Computed values

Ca2Au3Ga (Pmm2) | r²SCAN+rVV10 (remark: doubtful) | density of states within about 0.2 eV of the Fermi level 0.457 states/eV per atom
NaPbH (P21/m) | HSE06 hybrid DFT | calculated band gap 0.00 eV